Calculated properties

r2SCAN gives an In atom (bonded to 5 O; to 6 O without the defect; 2.45 Å from the defect) at an O vacancy holding one H (charge +1; as H on metal; the missing O was bonded to 3 In and 1 Zn; nearest metals In at 1.8 Å, In at 2.5 Å, In at 2.8 Å, In at 2.9 Å and Zn at 3.0 Å) in underdense amorphous InGaZnO<sub>4</sub> of density 5.53 g/cm³ (remark: not checked against measurements; a learned potential made the glass; without the cell's charged background, about 0.2 eV higher per unit of positive charge; with the core hole its sign may differ) an initial-state In 1s core-level binding energy shift relative to the In average in the defect-free film of -0.08 eV and an In 1s BE shift (initial state only, same atom, defective minus pristine) of 0.29 eV.